DFT results

When Zn2Si2SbAs3 [C2] is calculated with GW (G₀W₀@r²SCAN), the calculated band gap is 1.50 eV. We ran r²SCAN+rVV10 on Cs2SrSn2Se4 [C2/m] and found that its calculated band gap is 0.99 eV.